First-principles data

compound  space group  system  functional  remark  result
trigonal Hf2CN4  P-3m1  -  optB88-vdW  -  ΔH_f -1.43 eV/atom
trigonal Rb2LiTiCl6  P-3m1  neutral Ti self-interstitial, 30-atom supercell  DFT-HSE06  -  calculated energy of the lowest unoccupied state relative to the highest occupied state 0.178 eV; net magnetic moment of the simulation cell (spin only) 5 μ_B; highest spin moment of any atom 1.493 μ_B
tetragonal Pd5BiSe2  I4/mmm  -  rVV10  -  ΔH_f -0.22 eV/atom
Pb2SnS3  Pmmn  (010) surface, 12.4 Å film  MACE-MPA-0 (machine-learned potential)  -  surface energy 0.15 J/m^2
tetragonal ScCoNiGe2(100) slab  I-4m2  3.8-Å-thick slab  DFT-r2SCAN  doubtful  work function φ 4.45 eV
trigonal Zr2Sn2S5Se3  P3m1  substitutional P impurity at the S site (site 4 of 5), 1 of 20 replaced  HSE06+D3(BJ)  -  calculated largest energy gap near the Fermi level 0.489 eV; calculated energy of the lowest unoccupied state relative to the highest occupied state 0.377 eV; net magnetic moment of the simulation cell (spin only) 1 μ_B; highest spin moment of any atom 0.426 μ_B
Ba2Ag2SeTeF2  P4mm  neutral H interstitial, 32-atom cell  DFT (LDA)  -  net magnetic moment of the simulation cell (spin only) 1 μ_B; highest spin moment of any atom 0.119 μ_B
SrAuBi  F-43m  (110) surface, 7.5 Å film  DFT-r2SCAN  -  CBM depth below vacuum 3.42 eV